Calculated properties

compound, case, method, mean polar shift of the anions from ideal fluorite positions [Å], "(σxx + σyy)/2 with z along the plane normal, tensile positive [GPa]"
polar orthorhombic ZrO2 (space group 29) with cation-site La at 6.25% and compensating O vacancies on 1.56% of the O sublattice, "(001)-oriented film at -3% biaxial strain, single Zr30La2O63 special quasirandom structure", r2SCAN+rVV10, 0.312, -12.9